r2SCAN predicts that TaReCo2B2 (Pmn21) (no spin) has a ρ_calc of 13.75 g/cm3, a crystal binding energy relative to isolated atoms of 6.69 eV atom⁻¹ and a DOS(EF) of 0.288 per eV per atom. r2SCAN gives LiAsTe2 (Cc) a formation enthalpy of -0.4 eV atom⁻¹.